Calculated properties

orthorhombic Zn3Cd2S3Se2 in Immm / MACE-MPA-0 (machine-learned potential) (remark: doubtful: the cell and its end members may not have kept one structure) / excess enthalpy over a mechanical mixture of Immm Cd5S3Se2 and Immm Zn5S3Se2 31.47 meV per atom